According to PBE+D3(BJ), a free-standing 2D crystal of ordered Sn0.5Ge0.5S2 (P2/m) (layer count 1) has a formation energy per atom of -0.34 eV atom⁻¹.

At the r2SCAN level, a sheet of PtCdSb3 (I4mm) (1 layer) (remark: doubtful: it includes the strain energy of another functional's geometry) shows a formation energy per atom of 0.11 eV atom⁻¹.

At the WC level, AlInGaAs3 (P1) (remark: doubtful: it includes the strain energy of another functional's geometry) shows a formation energy per atom of -0.31 eV atom⁻¹.

At the PBE level, Ti4CS (I-4m2) shows a formation energy per atom of -0.66 eV atom⁻¹.